Calculations on Hf(OMe)4 adsorbed on amorphous SiO2 with 2.1 OSiMe3 and 2.1 OH per nm² (coverage 0.69 per nm², reacted: HfC4H13O4 (with H from the surface, on O)) with ωB97M-V//r2SCAN+rVV10 (remark: not checked against measurements; one small patch, and a learned potential made the glass; counts from the monomer, though the vapour can be largely dimers; the surface is metastable, as it has a lower form; other products may be lower) yield an energy of reactive adsorption from the gas phase, negative for exothermic adsorption of -1.70 eV.
Calculations on Ti on Si's site next to interstitial H in beta-Si3N4 [P63/m] (charge 0, spin 1/2, about Cs symmetry, nucleus: Si with 4 N at 1.69 to 1.76 Å, 2.96 Å from the atom with the most spin, mean of 2 alike) with r2SCAN on HSE06 geometries (remark: the isotropic part lacks core polarization) yield a Fermi-contact hyperfine coupling a for silicon-29 of -6.66 MHz and a ²⁹Si dipolar hyperfine coupling T (A∥ = a_iso + 2T) of 0.45 MHz.
Calculations on the N_O defect in a-In-Ga-Zn-O with a cation ratio of In:Ga:Zn = 4:1:1 (in place of an O atom that had three In nearest neighbors at 2.11, 2.11 and 2.11 Å) with HSE06 (remark: a learned potential made the glass; not checked against measurements, and a related check on crystals missed; the RPA puts such levels lower in energy; one site in one model; may include the glass's own relaxation) yield a (-/+) CTL below the CBM of 0.89 eV.
Calculations on the gas-phase dissociative ionization e⁻ + Ti(C5Me5)(OMe)3 → Ti(C5Me5)(OMe)2 + OCH3⁺ (rearranged) + 2 e⁻ with B2GP-PLYP-D3(BJ)//ωB97X-D3(BJ) (remark: not checked against measurements) yield a thermodynamic energy threshold E_thr at 0 K of 11.07 eV.
With r2SCAN-D4//ωB97X-D3(BJ), we obtain for gaseous BiI (name: bismuth monoiodide) (remark: not checked against measurements) a vertical ionization potential of 7.81 eV and an adiabatic ionization energy of 7.86 eV.
Calculations on (cyclopentadienyl)tris(dimethylamido)hafnium adsorbed on a full inhibitor layer of pyrrole (bound by pyrrole + OH* → C4H4N* + H2O; 3.3 per nm²), less one molecule per cell, on amorphous HfO2 with 6.7 OH per nm² (1.19 nm² cell, gas at 10 Pa) with transition-state theory on HSE06-D3(BJ)//r2SCAN+rVV10 (remark: not checked against measurements; one patch of a glass that a learned potential made; with estimated vibrations) yield a log10 of the equilibrium fractional coverage by the intact molecule at 250 °C, ignoring reactions of -0.8.
With CCSD(T)//ωB97X-D3(BJ), we obtain for the dissociative (e,2e) reaction of gas-phase H2CN leading to neutral CH2 and the N⁺ ion (parent molecule: methaniminyl radical) (remark: not checked against measurements) a thermodynamic energy threshold E_thr at 0 K of 20.79 eV.
Calculations on a pair of neutral Co and La atoms in vacuum (lowest electronic state found, relative to the separated-atom limit) with scalar-relativistic MP2 (remark: not checked against measurements) yield an interatomic potential at 1 Å of 133.3 eV, an interatomic potential at 1.1 Å of 77.05 eV and an interatomic potential at 1.2 Å of 43.77 eV.
Calculations on Hf0.5Zr0.5O2 with the monoclinic P21/c structure and 6.25% cationic substitution by Ce (epitaxially strained to the (111) plane of the polar phase at 0% biaxial strain, in its own lowest-energy orientation, single Hf15Zr15Ce2O64 SQS) with r2SCAN+rVV10 (remark: the monoclinic phase is strongly distorted) yield a mean atomic charge of Ce from Bader analysis of 2.42 e, a mean atomic charge of Hf from Bader analysis of 2.73 e, a mean atomic charge of Zr from Bader analysis of 2.69 e and a mean atomic charge of O from Bader analysis of -1.35 e.
With r2SCAN+rVV10//rev-vdW-DF2, we obtain for CCHCHCHCHO adsorbed on the Rh (211) facet (remark: the same calculation in rev-vdW-DF2 missed its lab check; the slab's lower magnetic state isn't used) an E_form (ref. CH4(g), H2O(g), H2(g)) of 4.48 eV.
Calculations on AlH(CH2CHCH2)* on Al/Ni-terminated NiAl(110) with optB88-vdW//rev-vdW-DF2 (remark: the same calculation in rev-vdW-DF2 missed its lab check) yield a ΔE_f (vs. Al(s), CH4(g), H2(g)) of 2.02 eV.
With r2SCAN-D4//ωB97X-D3(BJ), we obtain for the loss of F⁻ from NiFCl on gas-phase electron attachment to leave neutral NiCl (remark: not checked against measurements) a thermodynamic energy threshold E_thr at 0 K of 1.82 eV.